Simulation summary

compound	symmetry	system	functional	remark	result
diamond (C)	-	tin–carbon complex (Sn_C–C_i), charge -1, Cs symmetry, local vibrational mode: the 3rd highest of 5 found about its light atoms, mostly of atoms other than the defect's C	RPBE at r2SCAN's lattice	the defect has a further local mode, which wasn't calculated	harmonic frequency ω 1497 cm⁻¹
amorphous oxide of Ga and Zn in the atomic ratio 1:5	-	O atom (neighbours Ga at 1.88 Å (which has 4 O), Zn at 1.93 Å (4 O), Zn at 2.09 Å (4 O), Zn at 2.10 Å (4 O); 1.54 Å from the defect) at an O vacancy (charge +2; the missing O was bonded to 1 Ga and 3 Zn; nearest metals Zn at 1.8 Å, Zn at 2.1 Å, Zn at 2.3 Å, Ga at 2.5 Å and Zn at 3.2 Å), 1 eV line broadening, absolute energy scale set by the measured peak of ZnO	r2SCAN with a full core hole	such values missed their lab check; a learned potential made the glass	onset energy of the oxygen K-edge NEXAFS spectrum at the 0.25 Mb level 532.34 eV; centroid energy of the O K-edge absorption spectrum between 528 and 548 eV 538.69 eV; position of the only O K-edge absorption peak 534.4 eV
aqueous reduction [WOF(OH)2(H2O)2] + H⁺ + e⁻ → [WF(OH)3(H2O)2]	-	-	LC-ωPBE-D3(BJ)/SMD//B3LYP-D4 with no outer waters	the same calculation in ωB97M-V/SMD missed its lab check; the method's mean absolute error on like measurements is 0.44 V	E⁰ vs. standard hydrogen electrode -0.81 V
NH2/H-terminated GaN(10-10) (one NH2 on each surface Ga, one H on each surface N)	-	band of the symmetric N-H stretch of weakly hydrogen-bonded NH2 bonded to Ga (one mode per cell) at the reacting site after the step N-H* + HfCl4 → N-HfCl3* + HCl, A_cell = 1.0 nm²	DFT-PBEsol	the product may have lower forms	average length of the stretching bonds 1.027 Å
B3 AlAs	-	beryllium–oxygen complex (Be_Al–O_As), charge 0, C3v symmetry, local vibrational mode: the 2nd highest of 7, 2-fold degenerate	PBEsol at r2SCAN's lattice	-	harmonic wavenumber for a supercell of 64 lattice sites with single-k-point sampling 468 cm⁻¹
the reaction Co(Me-amd)2* → Co(CH3NC(CH3)NCH2)(Me-amd)* + H* on Co/Si-terminated CoSi(100) precovered with 2.6 Me-amd per nm²	-	1.56 nm² cell, Me-amd: N,N'-dimethylacetamidinate	optB88-vdW//rev-vdW-DF2	the same calculation in rev-vdW-DF2 missed its lab check on clean surfaces' barriers; the surface itself rearranges; the layer rearranges into a higher form than its reference, and a lower one may exist; the clean surface was searched harder than the layer; it binds differently on the clean surface	TS energy shift, covered minus clean surface, gas-referenced 3.37 eV
amorphous oxide of In and Ga in the atomic ratio 1:1	-	Ga atom (bonded to 4 O; 2.51 Å from the defect) at an O vacancy (charge +2; the missing O was bonded to 3 In and 1 Ga; nearest metals In at 2.4 Å, In at 2.4 Å, Ga at 2.5 Å, In at 2.6 Å and Ga at 3.1 Å)	HSE06 on r2SCAN geometries	such values missed their lab check; a learned potential made the glass; includes a lasting rearrangement of the glass	C_Q (e²qQ/h) of ⁷¹Ga -14.0 MHz
Cr at the coincidence interface of Ru(0001) with Ti-terminated TiN(111)	-	substituting on the most open Ru site, one solute atom per 1.01 nm², matched at 16:13 surface cells, rotated by 13.9°, TiN strained by 0.3% and 0.3%	DFT-r2SCAN	not checked against measurements; an idealized interface, with no sites tried inside the TiN	segregation energy relative to a substitutional site in bulk Ru (negative = favorable segregation) 0.17 eV
amorphous InGaZnO_x (In/Ga/Zn molar ratio 2/1/3)	-	O atom (bonded to 4 Zn; 3.42 Å from the defect) at an O vacancy (charge 0; the missing O was bonded to 2 In and 2 Zn; nearest metals In at 1.3 Å, Zn at 2.1 Å, In at 2.4 Å, Zn at 3.1 Å and Zn at 3.1 Å)	DFT-r2SCAN	such values missed their lab check; a learned potential made the glass	¹⁷O C_Q 2.43 MHz; asymmetry ηQ of the quadrupole coupling tensor 0.49
the aqueous oxidation of the Ga-P bond of Ga(OH)2(H2O)-PH2 (a cluster model of GaP) by H2O2	-	1 further explicit water, etchant at 1 mol/L, multistep oxidation	ωB97M-V/SMD//B3LYP-D4	this method missed its lab check; includes the metal's uptake of water; the metal may hold too few waters	G(reactant complex) − G(separated reactants) at 25 °C 4.5 kJ/mol; free energy of the Ga–O bond-forming transition state TS1 relative to the isolated reactants at 25 °C 32.2 kJ/mol; Gibbs free energy of the first intermediate (bond intact, new non-water ligand on the metal) relative to the separated reactants at 25 °C 21.2 kJ/mol; ΔG(TS2, 3 H transfers) vs. separated reactants at 25 °C 78.7 kJ/mol; relative Gibbs energy ΔG of INT2 (bond uncleaved, incoming non-water group bound to the metal, 25 °C, separated reactants as zero) 23.9 kJ/mol; G_rel of the product complex (25 °C, reference: infinitely separated reactants) -344.3 kJ/mol
CH3CH2OH(a) → CH3CH2O(a) + H(a) on Ru(0001) precovered with 2.9 trimethylenemethane/nm²	-	1.02 nm² cell, tmm: trimethylenemethane	RPBE//rev-vdW-DF2	not checked against measurements	ΔE of reaction with adsorbates at infinite separation 0.70 eV
WCl5 adsorbed on bare Al(111)	-	coverage 0.91 per nm², intact	r2SCAN+rVV10	some Bader basins are ill defined	net QTAIM charge of the adsorbate -3.07 e
bare α-quartz SiO2(0001), closed by siloxane bridges	-	band of the Si-N stretch of N bonded to two C and Si (mixed with the symmetric N-C stretch of CH3 bonded to N; motion of the slab's own bonds; one mode per cell) at the reacting site after the step SiMe3(NMe2) → SiMe3* + NMe2*, 1.4 nm² cell	r2SCAN+rVV10	the product may have lower forms; less sure, as it couples to atoms that were held	proportion of the band due to the named motion 44 %
reconstructed hydroxylated tetragonal SrTiO3(001), SrO-terminated, with OH bridging two Sr and lattice OH, after replacing 0.8 OH per nm² by Br	-	reaction OH(surface) + HBr(g) → Br(surface) + H2O(g), A = 1.21 nm² per surface cell	rev-vdW-DF2//r2SCAN+rVV10	not checked against measurements	coverage-averaged reaction energy, 0 → this coverage -1.14 eV
Ta(CH3)(NH3)Cl2(ads) → Ta(NH3)Cl2(ads) + CH3(ads) on ε-TaN(10-11) (N termination)	-	-	rev-vdW-DF2	this method missed its lab check	activation energy from the adsorbed reactant 0.62 eV
(Mg, Hf)-codoped w-Al0.75Sc0.25N with Mg on 4.17% and Hf on 4.17% of cation sites	-	stress-free, single Al32Sc12Hf2Mg2N48 special quasirandom structure, lowest-barrier path found without constraints for polarization reversal in 48 formula units	HSE06 on r2SCAN+rVV10 geometries	-	theoretical band gap Eg (at the transition state) 4.1 eV
a Si dangling bond (backed by three Si) near the interface of HfO2 on Si(001)	-	0.7 Å into the Si from interface 2, the lower (001) face of Si against HfO2, total charge 0, reaction: among the atoms of Si-H + HCl, a step that breaks Si-H, O-H and Hf-Cl and forms Si-Cl, Hf-Cl, Hf-H and H-H	HISS	one path at one site in one model; not checked against measurements	energy of the final state relative to the initial state -0.14 eV
gaseous GeH(OMe)	-	name: hydrido(methoxo)germanium	binary-encounter-Bethe (BEB) theory on G0W0 levels//ωB97X-D3(BJ)	not checked against measurements	electron-impact total ionization cross section (TICS) at 70 eV 8.96 Å²; electron-impact total ionization cross section (TICS) at 100 eV 8.60 Å²; electron-impact total ionization cross section (TICS) at 200 eV 6.72 Å²; electron-impact total ionization cross section (TICS) at 500 eV 3.90 Å²; electron-impact total ionization cross section (TICS) at 1000 eV 2.35 Å²
Br_Ti in TiSi2(131) (C54 phase, Si/Ti termination, site depth 2.8 Å)	-	lattice constants ordered a < b < c, bromine displaced from the site upon relaxation	rev-vdW-DF2	this method missed its lab check on pure metals; a host atom moved far off its site; metastable, as a structure with a displaced host atom lies over 1 eV lower; reference state: a host atom moved far off its site; reference state: metastable, as a structure with a displaced host atom lies lower	ΔE_seg (this site minus the equivalent site at 4.6 Å depth) -0.30 eV
3C-SiC	F-43m	In on C's site, charge +1, 2 unpaired electrons	r2SCAN + T-matrix	not checked against measurements; the defect's scattering is probably a little low; a charged defect's resonance can depend on the cell's size; leaves out scattering by the defect's spin or reorientation; rough, as its electronic state depends on the k-points	lowest-lying phonon scattering resonance frequency, phase-shift derived, sharp or broad 2.9 THz
amorphous oxide of Ga and Zn in the atomic ratio 1:1	-	O atom (bonded to 3 Ga; to 2 Ga without the defect; 2.78 Å from the defect) at an O vacancy holding one H (charge -1; as H on metal; the missing O was bonded to 2 Ga and 1 Zn; nearest metals Zn at 1.7 Å, Ga at 1.7 Å, Ga at 2.1 Å, Zn at 3.4 Å and Ga at 3.5 Å)	DFT-r2SCAN	such values missed their lab check; a learned potential made the glass; metals trap two of the electrons	¹⁷O C_Q 5.71 MHz; asymmetry ηQ of the quadrupole coupling tensor 0.37
the aqueous cleavage of the Si-O bond of Si(NH2)(OH)2-OSiH3 (a cluster model of silicon oxynitride) by HO2⁻ (keeping its O-O bond)	-	3 further explicit waters, etchant at 1 mol/L, associative path	ωB97M-V/SMD//B3LYP-D4	this method missed its lab check	Gibbs energy of the third reaction intermediate (adduct) minus the summed Gibbs energies of the individual reactants at 25 °C -2.9 kJ/mol; ΔG‡ of TS4 (Si–O bond scission) measured from the separated reactants at 25 °C 33.6 kJ/mol; G_rel of the product complex (25 °C, reference: infinitely separated reactants) -24.1 kJ/mol
Al2SbAs	P-4m2	interstitial F, an ordered alloy, with the pure elements as reservoirs	DFT-HSE06	not converged with the cell's size; a lower state may be missing; not checked against measurements	defect formation energy ΔHD,q (q = 0, EF = EV) -2.70 eV
2H-MoS2	P63/mmc	carbon–fluorine complex (C_S–F_S), 2H, expt. lattice, q = 0, defect point group C_3v	RPBE	-	average distance between the defect C atom and 3 neighboring Mo atoms 2.001 Å; average distance between the defect F atom and 3 neighboring Mo atoms 2.325 Å